DFT results

We ran r2SCAN on PdAg2Au4 [Cmmm] and found that its cell volume per atom is 17.3 Å³ per atom.
We ran r2SCAN on MoCrFe [R-3m] and found that its cell volume per atom is 12.9 Å³ per atom.